At the TM level, In2SbSe (P4/mmm, tetragonal) shows a density of states within about 0.2 eV of the Fermi level of 0.311 states/eV per atom.

At the r2SCAN+SOC level, La2Ge2S (R-3m, rhombohedral) shows a density of states within about 0.2 eV of the Fermi level of 0.333 states/eV per atom.

According to DFT-PBEsol, CsVSe2 (C2/c, monoclinic) has a density of states within about 0.2 eV of the Fermi level of 0.565 states/eV per atom, a spin polarisation near the Fermi level of -53.08 %, a shear modulus (Hill average) of 8.07 GPa, a Young's modulus (Hill average) of 21.05 GPa, a largest spin moment on one atom of 0.416 μB and a Poisson's ratio (Hill average) of 0.304.

According to DFT-HSE06, Ta3V2W (Cmmm, orthorhombic) has a density of states within about 0.2 eV of the Fermi level of 0.978 states/eV per atom.

According to DFT-HSE06, Y4RuCu3 (P4/mmm, tetragonal) has a density of states within about 0.2 eV of the Fermi level of 0.589 states/eV per atom.

According to DFT-HSE06, TaW4Ru (Cmm2, orthorhombic) has a density of states within about 0.2 eV of the Fermi level of 0.567 states/eV per atom.

According to HSE06+D3(BJ), WReS3Te (P3m1, trigonal) has a density of states within about 0.2 eV of the Fermi level of 0.279 states/eV per atom, a shear modulus (Hill average) of 52.81 GPa, a Young's modulus (Hill average) of 129.2 GPa, an elastic constant C11 of 248.5 GPa, an elastic constant C12 of 47.33 GPa and an elastic constant C13 of 25.51 GPa.

According to HSE12+SOC, CaCu2GeSi (I4mm, tetragonal) has a density of states within about 0.2 eV of the Fermi level of 0.246 states/eV per atom.

At the DFT (LDA) level, Ta5Mo (P-3m1) shows a density of states within about 0.2 eV of the Fermi level of 1.084 states/eV per atom.

At the PBEsol+SOC level, FeNi2Te4 (C2/m, monoclinic) (+2% (001) biaxial strain) shows a density of states within about 0.2 eV of the Fermi level of 0.859 states/eV per atom.

At the PBEsol+SOC level, WRh4 (I4/mmm, tetragonal) shows a density of states within about 0.2 eV of the Fermi level of 1.068 states/eV per atom.

According to DFT-PBEsol, Al3BN2As2 (Cm, monoclinic) has a density of states within about 0.2 eV of the Fermi level of 0.058 states/eV per atom.

At the DFT-PBEsol level, FrNiH (Cmcm, orthorhombic) shows a density of states within about 0.2 eV of the Fermi level of 0.408 states/eV per atom, a shear modulus (Hill average) of 7.52 GPa, a Young's modulus (Hill average) of 20.25 GPa, a Poisson's ratio (Hill average) of 0.347, a longitudinal speed of sound in a polycrystal of 2.163 km/s and a transverse speed of sound in a polycrystal of 1.047 km/s.

At the r2SCAN+SOC level, BaPtZnIn (R3m, rhombohedral) (+1.5% strain along [0001], no Poisson relaxation) shows a density of states within about 0.2 eV of the Fermi level of 0.418 states/eV per atom, a mean Fermi velocity of 5.188 10⁵ m/s, an energy relative to the unstrained cell of 1.252 meV/atom and a uniaxial stress, positive in tension of 1.034 GPa.

According to MS2, trigonal BaSi2 (at 2 GPa) has a density of states within about 0.2 eV of the Fermi level of 0.278 states/eV per atom.

At the DFT-PBEsol level, RuPt (R-3m) shows a density of states within about 0.2 eV of the Fermi level of 0.960 states/eV per atom and a mean Fermi velocity of 5.312 10⁵ m/s.

According to AM05, A15 Nb3Ir (+1% (001) biaxial strain) has a density of states within about 0.2 eV of the Fermi level of 0.673 states/eV per atom, an energy relative to the unstrained cell of 5.240 meV/atom and a mean in-plane stress, positive in tension of 5.025 GPa.

At the DFT-PBEsol level, Ga2Al2N3Sb (Amm2, orthorhombic) (remark: doubtful) shows a density of states within about 0.2 eV of the Fermi level of 0.225 states/eV per atom.

At the mBEEF level, V2MoFe (F-43m, cubic) (remark: doubtful) shows a density of states within about 0.2 eV of the Fermi level of 0.758 states/eV per atom, a mean Fermi velocity of 3.731 10⁵ m/s, a spin polarisation near the Fermi level of 15.29 % and a largest spin moment on one atom of 2.386 μB.

At the DFT-PBEsol level, AgAl (P42/mmc) shows a density of states within about 0.2 eV of the Fermi level of 0.302 states/eV per atom.

According to DFT-PBEsol, TaV2Mo3 (Cmmm, orthorhombic) has a density of states within about 0.2 eV of the Fermi level of 0.668 states/eV per atom, a shear modulus (Hill average) of 79.64 GPa, a Young's modulus (Hill average) of 215.3 GPa, a Drude plasma energy (mean over directions) of 7.583 eV, a resistivity times mean free path, ρλ (mean over directions) of 6.615 10⁻¹⁶ Ω m² and a Poisson's ratio (Hill average) of 0.352.

At the mBEEF level, RbRaF6 (Pm-3, cubic) (uniaxial strain ε = +2% along [001]) shows a density of states within about 0.2 eV of the Fermi level of 1.399 states/eV per atom.

At the DFT-PBEsol level, CrB-type ScSi shows a density of states within about 0.2 eV of the Fermi level of 0.521 states/eV per atom and a mean Fermi velocity of 4.299 10⁵ m/s.

According to DFT-HSE06, Ta2WCO2 (Amm2, orthorhombic) has a density of states within about 0.2 eV of the Fermi level of 0.403 states/eV per atom.